Calculated properties

HfTaMn2 (101) (P4/mmm), outermost layer a half layer of Ta, subsurface Mn by DFT (r2SCAN) → work function 4.12 eV
AgCuGa2Se4 (I-4), nitrogen incorporated on the selenium sublattice by hybrid DFT (HSE06) → transition level above valence band (0/-1) 0.15 eV, transition level below conduction band (0/-1) 1.16 eV